{"compound": "Sc5NiIn4", "space_group": "No. 123", "method": "r²SCAN", "reflectivity at 450 nm [%]": 49, "reflectivity at 550 nm [%]": 47, "reflectivity at 633 nm [%]": 44, "reflectivity at 650 nm [%]": 44}